Calculated properties

compound, symmetry, system, theory, density of states N(E) averaged over approximately EF ± 0.4 eV [states/eV per atom]
Ca2Cu4AlGe3, C222, "Ag substituting for Cu (site 3 of 3), 1 in 12", DFT-r2SCAN, 0.371
Ca2Pd3Sb, "P63/mmc, hexagonal", "In_Sb, 1 out of 6", DFT-HSE06, 0.385
Pd3Cu5, Cmmm, "neutral O interstitial, 32-atom cell", DFT-PBEsol, 0.573
TaW2Mo, Pmmm, -, DFT-PBEsol, 0.453